Compound & Space group & System & Theory & Remark & Surface energy γ [J m⁻²] \\
\hline
Fr3As & P63/mmc & (0001) surface, 5.7 Å film & HSE & doubtful: it includes the strain energy of another functional's geometry & 0.13 \\